First-principles data

short-circuited W(110)/Pca2_1-Hf0.5Zr0.5O2(001)/W(110) heterostructure, film thickness 8 cation layers, ordered cations, bcc W constrained to the film's in-plane lattice, abrupt junctions, one domain, P vs. cubic fluorite, top interface fully Sc-substituted in its last cation plane and deficient by 1/2 O per cation of that plane, P toward the bottom electrode
functional: RPBE on r2SCAN+rVV10 geometries
remark: not checked against measurements
shift of the top interface's electron barrier from the stoichiometric interface's: 0.80 eV

alpha-alumina, fluorine–zinc complex (F(O)–Zn(Al)), lowest formation energy configuration for each q
functional: HSE
remark: the supercell may bias an open shell's anisotropy; not checked against measurements
transition level above the valence band top at a hydrostatic volume change of -1.5% (+1/0): 0.532 eV
transition level above the valence band top at a hydrostatic volume change of +1.5% (+1/0): 0.585 eV
transition level above the valence band top at +2% biaxial strain in the (001) plane (+1/0): 0.477 eV
transition level above the valence band top at -1% strain under uniaxial stress along [100] in the most favourable orientation (+1/0): 0.546 eV
transition level above the valence band top at +1% strain under uniaxial stress along [100] in the most favourable orientation (+1/0): 0.547 eV

silicon (100) surface, initially bare with p(2×2) buckled dimers, after adsorption of 5.1 × 10¹⁴ HCl molecules/cm², A = 1.18 nm² per surface cell
functional: HSE06//r2SCAN+rVV10
remark: a rebuilt layer, which a real surface needn't reach; r2SCAN+rVV10 missed its lab check on level shifts
highest occupied level of the slab's upper half (relative to vacuum): -6.27 eV
lowest unoccupied level of the slab's upper half (relative to vacuum): -4.29 eV

rearranged a-Si3N4 + F + NH system, one impact of a neutral 50 eV Ar atom, normal incidence, impact parameters 0.33 Å to H (1.0 Å deep) and 0.78 Å to N (1.8 Å deep), slab at 0 K, depth measured from the topmost host atom, positive inward
functional: r2SCAN molecular dynamics
remark: one trajectory, not a mean; a learned potential made the glass
kinetic energy of the projectile (at 24 fs): 22.63 eV
kinetic energy of the projectile (at 30.1 fs): 20.11 eV
kinetic energy of the projectile (at 44.2 fs): 9.87 eV
kinetic energy of the projectile (at 77.4 fs): 1.56 eV
kinetic energy of the projectile (at 198.6 fs): 0.40 eV
kinetic energy of the projectile (at 279.6 fs): 0.24 eV